* La4Ti9Si4O30 in C2/m: r²SCAN+U C11 173 GPa, C12 109 GPa, C13 113 GPa, C22 302 GPa, C23 98.9 GPa, C33 299 GPa
* Mg2WIr5B2 in P4/mbm: DFT-r2SCAN Ir–B nearest-neighbor distance 2.15 Å, W–Ir nearest-neighbor distance 2.66 Å, Mg–B nearest-neighbor distance 2.73 Å
* MgCm2IrO6 in P21/c: DFT-r2SCAN mean atomic volume 12.0 Å³/atom
* FeTi5N6 in C2/m: DFT-r2SCAN magnetization 0.42 T, spin polarization at the Fermi level -1 %
* AgBr2Cl in Cm: r²SCAN+rVV10 shifted to the HSE06 gap index of refraction along b at a wavelength of 589 nm 2.00, index of refraction at 589 nm along a principal axis tilted 31° from a 2.04, principal refractive index at 589 nm (axis inclined 33° to c) 4.57
* La2AgIn3 in P3m1: DFT-r2SCAN E_form -0.63 eV per atom
* Ba3CaU2O9 in P-3m1: r²SCAN+U E_form -3.46 eV per atom
* CrP3O9 in Cc: r²SCAN+U Vzz(Cr) 0.31 ×10²¹ V/m², Cr quadrupolar asymmetry parameter ηQ 0.36, magnitude of the Cr quadrupole coupling constant 1.13 MHz, highest Cr NQR frequency 0.575 MHz
* Pb2AcPaS6 in R3: r²SCAN+rVV10 VB1–VB2 splitting 0.05 eV
* LiNb8O14 in Pbam: DFT-HSE06 calculated energy band gap 0.12 eV
* NbMnB in P-62m: DFT-r2SCAN optical dielectric constant (real part, 633 nm) 10, Im(ε) at 633 nm 43
* KH2Br in Pmmn: r²SCAN+rVV10 mean atomic volume 22.7 Å³/atom
* Ba5PdAu4 in P4/mmm: DFT-r2SCAN ε2 at 0.5 eV excluding the intraband (Drude) term 15, ε2 at 0.75 eV excluding the intraband (Drude) term 8.3, ε2 at 1 eV excluding the intraband (Drude) term 5.6, ε2 at 1.25 eV excluding the intraband (Drude) term 5.8, ε2 at 1.5 eV excluding the intraband (Drude) term 6.5, ε2 at 2 eV excluding the intraband (Drude) term 9.2
* BaGa2Br8 in P2/c: r²SCAN+rVV10 normalized first moment of the occupied Br 4p projected density of states about the VBM -1.30 eV
* Ca2NiAu3Ga4 in P-4m2: DFT-r2SCAN mean atomic volume 19.3 Å³/atom
* K4CaF6 in R-3c: DFT-r2SCAN electron DOS mass mde 0.59 m_0, NC (300 K) 1.1e+19 per cm³, E_CB2 − E_CB1 1.75 eV, effective mass of holes 36 m_0, m*_DOS,h 37 m_0, effective DOS Nv (T = 300 K) 5.6e+21 per cm³